When the product complex (PC) for the ligand exchange TaF5(g) + AlCl3(g) → TaClF4(g) + AlCl2F(g) (total electron spin 0) is calculated with ωB97X-D3(BJ), the ΔS with respect to the free reactants at 298 K and 1 bar is -170.4 J/(mol K), the fluorine–aluminum interatomic distance for the additional bond joining the reactants is 1.80 Å, the Mayer bond order of the additional F–Al bond between the two reactants is 0.64 and the Hirshfeld charge of the first reactant fragment is -0.02 e.

When HfO2:Y (Pca2₁, 12.5% cation-site substitution, 3.12% of O sites vacant for charge balance) (stress-free, single Hf28Y4O62 special quasirandom structure, lowest-barrier path found without constraints for polarization reversal in 32 formula units) is calculated with r²SCAN (remark: not checked against measurements; its saddle is one of uniform reversal), the energy barrier for polarization reversal is 36.1 meV per formula unit.

We ran r²SCAN on tetragonal (P42/nmc) ZrO2 (clamped to the polar phase's (011) plane at 0% biaxial strain, in its own lowest orientation) (remark: not checked against measurements) and found that its mean high-frequency relative permittivity is 5.05.

We ran harmonic transition-state theory on rev-vdW-DF2 on SiCl3CH3(ads) → SiCl2CH3(ads) + Cl(ads) on Si-terminated PtSi(011) (axes b < a < c) (remark: this method missed its lab check on barriers) and found that its log10(k_f/s⁻¹) at 200 °C is 5.2, its log10(k_f/s⁻¹) at 300 °C is 6.4, its log10(k_f/s⁻¹) at 400 °C is 7.3, its log10 k_b (s⁻¹ per site, unit coverages) at 300 °C is -5.4 and its log10 of the reactive uptake coefficient per gas-surface collision at T = 300 °C is -6.5.

When ZrO2:Sn (Pca2₁, Sn on 3.12% of cation sites) (stress-free boundary conditions, one quasirandom Zr31SnO64 simulation cell, whole-cell polarization switching that swaps polar and spacer layers) is calculated with r2SCAN+rVV10 (remark: the band's highest image may be no saddle; another path to the same state is lower), the volume per cation site at the transition state is 36.79 Å3 and the calculated VBM–CBM gap (at the transition state) is 4.71 eV.

We ran r2SCAN + T-matrix and Boltzmann transport on Si-site Fe (FeSi) in 4H-carborundum (4H polytype, hexagonal silicon site, q = -1, 5 unpaired spins, without phonon-carrier scattering, defect density 1e20 cm⁻³, orientation-averaged) (remark: this method missed its lab check on dopants that give free carriers; the defect's scattering is probably a little low; leaves out scattering by the defect's spin or reorientation) and found that its κ_lat(200 K) is 417 W m-1 K-1, its κ_lat(400 K) is 161 W m-1 K-1 and its κ_lat(600 K) is 106 W m-1 K-1.

We ran PBE0-D3(BJ)//ωB97X-D3(BJ) on the gas-phase reaction WF6 + SiH3NHSiH3 → W(N(SiH3)2)F5 + HF (second reactant: a molecular model of an imide bridge; surface modeled: silicon nitride) (remark: not checked against measurements) and found that its 298 K activation enthalpy for the singlet channel measured from the separated-reactant asymptote is 102.1 kJ mol⁻¹.

We ran DFT-LDA on a two-dimensional GeSe monolayer with the SnS-type lattice (energy-minimized from a polar starting model) (remark: not checked against measurements) and found that its E_v vs. top-surface vacuum level is -4.420 eV and its vacuum-aligned CBM (top-side vacuum reference) is -3.613 eV.

When cyclo[CH2CHCHCHCHCH]* decomposition to C6H6* and adsorbed atomic hydrogen on the (111) surface of nickel is calculated with optB88-vdW//rev-vdW-DF2 (remark: not checked against measurements), the energy of reaction with all species adsorbed separately is -0.66 eV.

When an O atom (bonded to 2 In and 1 Ga; 2.92 Å from the defect) at an O vacancy holding one H (charge -1; as H on metal; the missing O was bonded to 3 In and 1 Zn; nearest metals In at 1.7 Å, In at 2.1 Å, In at 2.5 Å, In at 2.7 Å and Zn at 3.7 Å) in amorphous 3:1:2 indium-gallium-zinc oxide is calculated with HSE06 on r2SCAN geometries (remark: such values missed their lab check; a learned potential made the glass; it may ionize in a larger cell; metals trap two of the electrons, and in HSE06 such forms are almost never as stable as charge +1), the ¹⁷O quadrupole coupling constant (C_Q) is 5.44 MHz.

When an isolated pair of neutral K and Tc atoms (lowest electronic state found, the interaction energy over the bare nuclei's repulsion) is calculated with scalar-relativistic r2SCAN (remark: not checked against measurements), the screening function of the repulsive pair potential at 0.6 Å is 0.0429, the screening function of the repulsive pair potential at 0.7 Å is 0.0304 and the screening function of the repulsive pair potential at 0.8 Å is 0.0210.

We ran r2SCAN-D4/SMD//B3LYP-D4 with 12 explicit outer waters on the conversion of [Zn(H2O)6]²⁺ to dissolved [Zn(C4H5NO4)(H2O)3] in water with uptake of one C4H5NO4²⁻ and loss of 3 H2O (ligand, in any protonation state: L-aspartate) (remark: the same calculation in ωB97M-V/SMD missed its lab check; the method's mean absolute error on like measurements is 1.9 log units) and found that its log10 of the complex formation constant at 25 °C is 10.4.

We ran HSE06 (relaxed in HSE06) on an interstitial O2 molecule in amorphous In-Zn oxide (In:Zn = 1:3) (at a site beside a void where it rests at charge 0 as a triplet O2 molecule, with O bonded to no metal, and O bonded to Zn at 2.47 Å) (remark: a learned potential made the glass; not checked against measurements, and a related check on crystals missed; one site in one model; includes a lasting rearrangement of the glass) and found that its effective Hubbard correlation energy U of the defect is 0.29 eV.

We ran RPBE//rev-vdW-DF2 on surface decomposition of SiH2I2* to SiH2I* + I* on the Si termination of NbSi2(10-12) (remark: not checked against measurements; an adsorbate has partly split; a bond is so stretched that an adsorbate may be little more than its pieces) and found that its energy of reaction with all species adsorbed separately is -0.81 eV.

When the antimony–bismuth neutral-atom pair in isolation (most stable electronic state found, E = 0 for the dissociated atoms) is calculated with scalar-relativistic CCSD(T) (remark: not checked against measurements), the potential energy of interaction with the atoms 1 Å apart is 378.9 eV and the potential energy of interaction with the atoms 1.1 Å apart is 242.2 eV.

When gaseous Ni(CO)(PF3)⁺ (doublet, cation of: carbonyl(trifluorophosphine)nickel) is calculated with ωB97X-D3(BJ), the zero point energy (ZPE) is 0.509 eV, the lowest vibrational frequency in the harmonic approximation is 50 1/cm and the maximum harmonic wavenumber ν̃_max is 2334 1/cm.